r2SCAN run on O vacancy with added H and Cl near the interface of SiO2 on Si(001) (model 2), 0.8 Å into the Si from interface 1 (remark: one site in one model; one charge is only metastable; the same calculation in HSE06 missed its lab check) finished: transition level above valence band of Si (+2/+1) = -0.01 eV, transition level above valence band of Si (+2/0) = -0.59 eV, transition level above valence band of Si (+1/0) = -1.17 eV
HSE06 run on Hf_Si point defect near the HfO₂/Si(001) interface, 1.3 Å into the Si from interface 2, the lower (001) face of Si against HfO2, at a site bonded to 4 Si (remark: one site in one model; includes a wider rearrangement of the stack; not converged with the cell's size; its depth differs with its charge) finished: transition level above valence band of Si (+2/0) = 0.59 eV, transition level below conduction band of Si (+2/0) = 0.54 eV, transition level above valence band of amorphous HfO2 (+2/0) = 3.44 eV, transition level below conduction band of amorphous HfO2 (+2/0) = 2.11 eV
TASK run on interstitial H near the interface of HfO2/SiO2 on Si(110), 0.6 Å into the Si from interface 1, the upper (110) face of Si against SiO2, bonded to 1 Si at charge +1, bonded to 1 Si at charge -1 (remark: one site in one model; a metastable level in HSE06; its depth differs with its charge; the same calculation in HSE06 missed its lab check) finished: transition level above valence band of Si (0/-1) = 0.53 eV
HSE06 run on O vacancy near the interfaces of Hf₀.₅Zr₀.₅O₂ over SiO₂ on Si(001), 2.2 Å into the amorphous SiO2 from interface 4, the lower (001) face of Si against SiO2, at a site bonded to 2 Si (remark: one site in one model; one charge is only metastable; this method missed its lab check) finished: transition level above valence band of Si (+1/0) = -0.39 eV, transition level below conduction band of Si (+1/0) = 1.52 eV, transition level above valence band of amorphous Hf0.5Zr0.5O2 (+1/0) = 2.90 eV, transition level below conduction band of amorphous Hf0.5Zr0.5O2 (+1/0) = 2.41 eV, transition level above valence band of amorphous SiO2 (+1/0) = 3.41 eV, transition level below conduction band of amorphous SiO2 (+1/0) = 4.06 eV
HISS run on O vacancy near the interfaces of ZrO₂ over SiO₂ on Si(001), 0.8 Å into the amorphous SiO2 from interface 3, the second interface of SiO2 with ZrO2, at a site bonded to 1 Si + 2 Zr (remark: one site in one model; one charge is only metastable; a nearby site is lower; a lower state of another sort isn't counted; the same calculation in HSE06 missed its lab check) finished: transition level above valence band of Si (0/-1) = 1.57 eV
HSE06 run on Ti_Si point defect near the Si₄O₅N₂/Si(001) interface, 1.5 Å into the amorphous Si4O5N2 from interface 2, at a site bonded to 1 N + 3 O (remark: one site in one model; one charge is only metastable; this method missed its lab check) finished: transition level above valence band of Si (0/-1) = 1.92 eV, transition level below conduction band of Si (0/-1) = -0.79 eV, transition level above valence band of amorphous Si4O5N2 (0/-1) = 4.18 eV, transition level below conduction band of amorphous Si4O5N2 (0/-1) = 1.83 eV
r2SCAN run on N-vacancy center plus extra O in the near-interface region of the Si₃N₄/Si(001) structure, 2.1 Å into the amorphous Si3N4 from interface 1 (remark: one site in one model; includes a wider rearrangement of the stack; the defect moves or rebonds away from this site; the same calculation in HSE06 missed its lab check) finished: transition level above valence band of Si (+1/-1) = 0.19 eV